First-principles data

compound	system	theory	remark	result
HF/MgO(100) (11.4 molecules nm⁻² adsorbed on the clean surface)	removal of one surface atom as MgF2(g), 1.41 nm² slab cell	r²SCAN+rVV10	not checked against measurements; a rebuilt layer, which a real surface needn't reach; an upper bound	energy required for removal at the least strongly held site found, any ligands being taken from the surface 5.67 eV
exposed (110) plane of monoclinic ZrO₂ (P21/c)	with water at a chemical potential of -1.5 eV from a free molecule's energy at 0 K, lowest termination found	r²SCAN+rVV10	not checked against measurements	water coverage 5.2 H2O per nm²
uncovered (111) face of rhodium	surface Rh atom (bonded to 2 H and 9 Rh; 0.1 Å above the adsorbate-free surface's top heavy atom) beside the adsorbed product of the step SiH3* → SiH2* + H* (earlier: SiH4 dissociates at its bond to H), adsorbate coverage of 1.01 per nm²	PBEsol ΔSCF on r²SCAN+rVV10 geometries	its lab check passed, but had no case like this; two H had left the Si atom beforehand, which the equation doesn't show; the product may have lower forms	binding energy Eb of the rhodium 3d5/2 level with respect to the Fermi energy after calibration to one experimental line 306.85 eV; Rh 3d5/2 chemical shift referenced to the substrate's own Rh 3d5/2 line -0.37 eV
otherwise H-terminated Si(001)-(2×1) with rebonded SB steps	reaction B(CH3)3(g) → B(CH3)2* + CH3* (dissociative adsorption) at two neighbouring rebonded atoms at a step's foot (bare Si and bare Si), in-plane supercell area 4.73 nm²	ωB97M-V//r²SCAN+rVV10	not checked against measurements	adsorption energy of the reactant before it reacts (negative values mean binding) -0.73 eV; E_rxn (product vs. separated reactants) -2.69 eV
amorphous MgAl2O4	reaction Mg-O + H2O → Mg-OH + H-O of one molecule with one Mg-O bond, at one 2.14 Å bond picked for a low product, with the attacked Mg bonded to 5 O, and the leaving O to 2 Al and 2 Mg at angles of 106°, 116° and 130° to the bond	transition-state theory on r²SCAN+rVV10	not checked against measurements; a learned potential made the glass; other bonds change too; may be several orders of magnitude too high; the search is unsure in glasses with a metal; no tunnelling or back reaction	lg k at 25 °C (rate constant k in s⁻¹, reactant molecule already beside the bond) 5.2
Cu₂O(100) surface bearing 5.6 bridging OH groups per nm², representing the native oxide of copper	reaction AcOH → OAc* + H* (by O-H scission; AcOH = acetic acid), A = 1.43 nm², P = 10 Pa	transition-state theory on r²SCAN+rVV10	this method missed its lab check on sticking probabilities; with estimated vibrations	log10 of the first-order pre-exponential factor for reaction of the adsorbed species in s⁻¹ at 250 °C 12.5; common logarithm of the forward reaction rate coefficient (per second, from the adsorbed state) at 250 °C 8.3
a single Cu adatom on Cu(111) with Co in a quarter of its top layer	-	transition-state theory on RPBE with PBEsol's prefactor	not checked against measurements; the added element's arrangement is assumed; only a scale, as the barrier is under 3 kT	hopping rate per path in the easiest direction at 250 °C 1.3e+11 s⁻¹; hopping rate per path in the easiest direction at 400 °C 2.4e+11 s⁻¹
the gas-phase dissociative electron attachment e⁻ + TaCl5(thf) → TaCl4(thf) + Cl⁻	thf: tetrahydrofuran	B2GP-PLYP-D3(BJ)//ωB97X-D3(BJ)	not checked against measurements	thermochemical threshold Eth(0 K) 0.31 eV